compound  symmetry  case  functional  remark  surface energy per unit area [J/m2]
Sr$_2$Ca$_2$Bi$_2$O (100)  Imm2, No. 44  slab thickness = 7.2 Å  GGA-PBEsol  -  0.80
breithauptite (nickel antimonide)  -  (10$\bar{1}$0) face, slab thickness = 6.8 Å  GGA-PBEsol  -  1.09
MnP-type NiSi  Pnma  (001) surface, 5.6 Å film  SevenNet-0 (machine-learned potential)  -  1.37
NiAgIn3  P3m1  (11-20) surface, 7.0 Å film  GGA-PBEsol  doubtful: it includes the strain energy of another functional's geometry  0.83
In$_2$GaAlN$_4$ (010)  Cm, No. 8  slab thickness = 6.7 Å  GGA-PBE  -  1.40
RuCoAl$_2$ (110)  P4/mmm, No. 123  slab thickness = 8.2 Å  LDA  doubtful: it includes the strain energy of another functional's geometry  2.67
SiWO$_4$ (100)  Cmmm, No. 65  slab thickness = 12.7 Å  GGA-PBE  doubtful: it includes the strain energy of another functional's geometry  1.12
sinoite (disilicon dinitride oxide)  -  (010) face, slab thickness = 5.5 Å  GGA-PBE  doubtful: it includes the strain energy of another functional's geometry  2.02